Simulation summary

W2Ta2O11 (space group R-3m) / DD-r²SCANH with spin-orbit coupling / theoretical band-gap energy: 5.25 eV
ZnMg3Te4 (space group I-42m) / DD-r²SCANH with spin-orbit coupling / theoretical band-gap energy: 3.29 eV
Ti2SrBaO6 (space group P4/mmm) / r²SCANh / theoretical band-gap energy: 3.05 eV; vs expt.: Ba0.5Sr0.5TiO3 (alloy, Pm-3m): optical gap = 3.2 eV (film, spin-coated at 8000 rpm on Si, annealed at 850 C, Tauc plot from reflectance)
In3Te4 (space group P-3m1) / r²SCAN+rVV10 / theoretical band-gap energy: 0.00 eV
Ag2Al2Te3S (space group C2) / HSE06+D3 / theoretical band-gap energy: 2.25 eV
GaZnAgSe3 (space group Cm) / DD-r²SCANH with spin-orbit coupling / theoretical band-gap energy: 1.35 eV
LiGd2S3 (space group C2/c) / r²SCAN+rVV10 / theoretical band-gap energy: 0.00 eV
Zn2PbGeN4 (space group Pmn21) / HSE06 hybrid DFT / theoretical band-gap energy: 1.11 eV
AlZn2O2N (space group P63mc) / HSE06 hybrid DFT / theoretical band-gap energy: 3.22 eV
Li2CN2 (space group I4/mmm) / HSE06 hybrid DFT / theoretical band-gap energy: 4.92 eV
AlLiCl4 (space group P21/c) / r2SCAN meta-GGA / theoretical band-gap energy: 6.40 eV
Ti6Pt7Al16 (space group Fm-3m) / r2SCAN meta-GGA / theoretical band-gap energy: 0.00 eV